Calculated properties

formula	space group	method	remark	result	experiment
Pm-3n Nb3Ge(110) on I23 Bi12SiO20(110)	-	r2SCAN+rVV10	-	d$_{min}$ (film–substrate) 1.89 Å; interface dipole (ID) -0.437 eV	-
ZrPtGe(001)/Ag$_2$ZnSiS$_4$(010) stack	-	r2SCAN+rVV10 with HSE06 band edges	this method failed a lab check: a barrier's change between two metals on one substrate	n-SBH 1.42 eV; p-SBH 1.56 eV	-
Mg$_2$NF(001) covered by TaMoN(001)	-	r2SCAN+rVV10	this method failed a lab check: work of separation	interfacial work of separation 2.18 J m-2	-
LiSiSe2	P-1	r2SCAN	-	magnetic moment 0.00 μB per atom	-
film of KTbS$_2$(0001) on BaSiF$_6$(11$\bar{2}$0)	-	r2SCAN+rVV10 with HSE06 band edges	4f levels left out	valence band offset ΔE$_v$ (positive if lower in BaSiF$_6$) 7.75 eV; conduction band offset ΔE$_c$ (positive if lower in BaSiF$_6$) 0.573 eV	-
GaP/GaAs$_{1-x}$P$_x$ (x = 0.5625) heterojunction (substrate: GaAs$_{0.5625}$P$_{0.4375}$(001))	-	HSE06 + SOC	-	conduction band offset ΔE$_c$ (positive if lower in GaP) 0.244 eV; valence band offset ΔE$_v$ (positive if lower in GaAs$_{0.4375}$P$_{0.5625}$) -0.150 eV; theoretical E$_g$(GaP) 1.87 eV; theoretical E$_g$(GaAs$_{0.4375}$P$_{0.5625}$) 1.96 eV	-
Sb$_2$Te$_3$(0001) covered by Pd$_2$B(101)	-	r2SCAN+rVV10	-	d$_{min}$ (film–substrate) 2.58 Å; interface dipole (ID) 0.589 eV	-
TaRh4Al5	P4/mmm	r2SCAN	-	modulus of elasticity in shear 109 GPa; Young's modulus E 277 GPa	-
body-centered cubic W(100) covered by YMg(110), coincidence cell 4	-	r2SCAN+rVV10	-	interfacial work of separation 4.05 J m-2; d$_{min}$ (film–substrate) 2.86 Å; work function of YMg minus that of W -0.636 eV	-
P4/mbm Nb3B2(110) on Fm-3m TiC(100)	-	r2SCAN+rVV10	-	interfacial work of separation 3.66 J m-2; d$_{min}$ (film–substrate) 2.16 Å; work function of Nb$_3$B$_2$ minus that of TiC 0.199 eV	-
film of CuInS$_2$(110) on GaSb(110)	-	r2SCAN+rVV10 with HSE06 band edges	-	valence band offset ΔE$_v$ (positive if lower in GaSb) -0.733 eV; conduction band offset ΔE$_c$ (positive if lower in GaSb) -0.159 eV	-
Ru(0001) covered by Mn$_2$Au(110)	-	r2SCAN+rVV10	-	interfacial work of separation 4.38 J m-2; d$_{min}$ (film–substrate) 2.68 Å; work function of Mn$_2$Au minus that of Ru -0.388 eV	-
Cu$_4$Al	P2$_1$3	r2SCAN	-	ρ 7.66 g/cm3; energy relative to competing phases 39 meV atom⁻¹; atomisation energy per atom 3.96 eV per atom; density of states at the Fermi level 0.26 per eV per atom	-
Sc$_5$HfC$_4$	C2/m	r2SCAN	-	ρ 4.82 g/cm3; energy relative to competing phases 21 meV atom⁻¹; atomisation energy per atom 6.38 eV per atom; density of states at the Fermi level 0.19 per eV per atom	-
Cd(0001) on top of Si-ended La$_2$SiO$_5$(010)	-	r2SCAN+rVV10	this method failed a lab check: a work of adhesion's change between two substrates	interfacial work of separation 0.520 J m-2; W$_{adh}$ (upper limit 2 × metal surface energy) 0.519 J m-2; wetting angle 82.6 deg	-
monolayer GaTe on NiTe2	-	r2SCAN+rVV10 with HSE06 band edges	this method failed a lab check: a barrier's change between two contacts, against spectra	n-SBH 0.898 eV; p-SBH 1.22 eV	-
Cmce Ba2PdF6(100) on Fm-3m SrS(100)	-	r2SCAN+rVV10 with HSE06 band edges	-	valence band offset ΔE$_v$ (positive if lower in SrS) -1.68 eV; conduction band offset ΔE$_c$ (positive if lower in SrS) -1.07 eV	-
Mg$_2$CdSe$_3$	Cc	r2SCAN	-	modulus of elasticity in shear 17 GPa; Young's modulus E 45 GPa	-
GaAs$_{1-x}$P$_x$ (x = 0.8125)/GaAs heterojunction (substrate: GaAs(001))	-	HSE06 + SOC	-	conduction band offset ΔE$_c$ (positive if lower in GaAs$_{0.1875}$P$_{0.8125}$) -0.114 eV; valence band offset ΔE$_v$ (positive if lower in GaAs) -0.215 eV; theoretical E$_g$(GaAs$_{0.1875}$P$_{0.8125}$) 1.63 eV; theoretical E$_g$(GaAs) 1.30 eV	-
TaNb$_2$VTe$_8$	R3m	r2SCAN+rVV10	the magnetic order is undecided	magnetic moment 0.29 μB per atom	-
MgGeN$_2$(010) covered by WSe$_2$(0001)	-	r2SCAN+rVV10	-	interfacial work of separation 0.362 J m-2; d$_{min}$ (film–substrate) 3.05 Å; interface dipole (ID) -0.135 eV	-
AlGaN$_2$(100) [wurtzite (11-20)] covered by Nb$_2$AlC(0001)	-	r2SCAN+rVV10	this method failed a lab check: work of separation	interfacial work of separation 3.31 J m-2	-
ZnWO$_4$(010) covered by Al(111)	-	r2SCAN+rVV10	-	d$_{min}$ (film–substrate) 1.87 Å; interface dipole (ID) 0.0447 eV	-
P312 SrGeTeO6(0001) on P63/mmc MoTe2(0001), fit 2	-	r2SCAN+rVV10	-	interfacial work of separation 0.338 J m-2; d$_{min}$ (film–substrate) 3.26 Å	-
WSSe monolayer (S side down)/ZrC(100) interface	-	r2SCAN+rVV10 with HSE06 band edges	this method failed a lab check: a barrier's change between two contacts, against spectra	n-SBH 0.193 eV; p-SBH 1.74 eV	-
Ru$_5$Si$_3$(010) covered by Ir(110)	-	r2SCAN+rVV10	-	interfacial work of separation 6.04 J m-2; d$_{min}$ (film–substrate) 2.50 Å; work function of Ir minus that of Ru$_5$Si$_3$ 0.587 eV	-
ScPt$_2$Si	Cmcm	r2SCAN	-	average volume per atom 15.9 A^3/atom	-
α-WB	I4$_1$/amd	r2SCAN	-	modulus of elasticity in shear 221 GPa; Young's modulus E 550 GPa	WB (β, orthorhombic Bf CrB-type, Cmcm): Young's modulus 608 GPa
Ir3Ag on amorphous HfO2	-	r2SCAN	a learned potential made the glass	vacuum work function of the separated metal slab 4.25 eV; work of adhesion W$_{ad}$ for rigid separation 1.15 J m-2	-
body-centered cubic W(111) covered by NbPd$_3$(101)	-	r2SCAN+rVV10	-	interfacial work of separation 5.57 J m-2; d$_{min}$ (film–substrate) 2.57 Å; work function of NbPd$_3$ minus that of W -0.161 eV	-
film of BiPO$_4$(0001) on hexagonal MoTe$_2$(0001), coincidence cell 2	-	r2SCAN+rVV10 with HSE06 band edges	-	valence band offset ΔE$_v$ (positive if lower in MoTe$_2$) -2.59 eV; conduction band offset ΔE$_c$ (positive if lower in MoTe$_2$) 1.28 eV	-
ZnTe(100) covered by YP(100)	-	r2SCAN+rVV10	this method failed a lab check: work of separation	interfacial work of separation 0.685 J m-2	-